Computed values

With HSE06-D3(BJ)//r2SCAN+rVV10, we obtain for the reaction In(CH3)2* + H* → InCH3* + CH4(g) (elimination from an adsorbed fragment; the group's CH3 leaves with the other site's H) at two bonded surface atoms (Al-H and N-In(CH3)2) on otherwise clean AlN(10-10) surface (A_cell = 1.23 nm²) (remark: not checked against measurements; a higher saddle may lie on the way; the forward barrier counts from a state in which a bond has already changed; the saddle covers only a later part of the step; the surface rearranged as it relaxed) a forward activation energy Ea (from the initial state) of 1.45 eV.

With r2SCAN on HSE06 geometries, we obtain for a vacancy of O next to interstitial H in ZrSiO4 (space group I41/amd) (charge -2, spin 1/2, about C1 symmetry, nucleus: O with 1 Si at 1.62 Å and 2 Zr at 2.10 to 2.29 Å, 2.29 Å from the atom with the most spin) a ¹⁷O nuclear quadrupole coupling e²Qq/h of -3.00 MHz and a Voronoi spin population of the atom of 0.034 electrons.